At the PBEsol ΔSCF on r2SCAN+rVV10 geometries level, a surface Si atom (bonded to 3 Si, and to Cl of the adsorbate; 0.3 Å below the adsorbate-free surface's top heavy atom) beside reacted SiH3Cl (split into SiH3 (on Si) and Cl (on Si)) on bare Si(100), with buckled dimers (p(2×2)) (coverage 0.85 per nm²) (remark: its lab check passed, but had no case like this; other products may be lower) shows a Si 2p3/2 binding energy (referenced to the vacuum level of the adsorbate-free surface, calibrated to one measured line) of 105.09 eV and a Si 2p3/2 BE shift from the substrate signal of 0.74 eV.
At the PBEsol ΔSCF on r2SCAN+rVV10 geometries level, a Si atom (bonded to 3 N, and to Ni of the surface) of intact adsorbed SiH(NMe2)3 on bare Pnma-NiSi(010) (shortest cell edge along b) (surface concentration Γ = 0.89 nm⁻²) (remark: its lab check passed, but had no case like this; the thin slab distorts; the surface is metastable, as it has a lower form; at best metastable, as a reacted form is lower) shows a Si 2p3/2 core-electron binding energy (CEBE) from EF on a scale anchored to one measured line of 101.41 eV and a Si 2p3/2 BE shift from the substrate signal of 1.64 eV.
According to PBEsol ΔSCF on r2SCAN+rVV10 geometries, a Si atom (in C3H9O3Si; bonded to 3 C, and to O of the surface) of the adsorbed product of the step O-SiMe3* + O3 → O-SiMe2(CH2-OOOH)* (earlier: SiMe3(NMe2) binds at O-H and loses NMe2 as HNMe2) on α-cristobalite SiO2(101) with 4.9 single silanols per nm² (coverage 0.61 per nm²) (remark: its lab check passed, but had no case like this; the product may have lower forms) has a Si 2p3/2 binding energy (referenced to the vacuum level of the adsorbate-free surface, calibrated to one measured line) of 106.65 eV and a Si 2p3/2 BE shift from the substrate signal of -1.75 eV.
According to PBEsol ΔSCF on r2SCAN+rVV10 geometries, a surface Si atom (bonded to 3 Co and 3 Si, and to O of the adsorbate; 0.1 Å below the adsorbate-free surface's top heavy atom) beside reacted acetic acid (split into C2H3O (on Co and Si) and OH (on Si)) on clean CoSi2(111) with the surface stacking sequence Si/Co/Si (surface concentration Γ = 0.91 nm⁻²) (remark: its lab check passed, but had no case like this; other products may be lower) has a Si 2p3/2 core-electron binding energy (CEBE) from EF on a scale anchored to one measured line of 99.86 eV and a Si 2p3/2 BE shift from the substrate signal of 0.29 eV.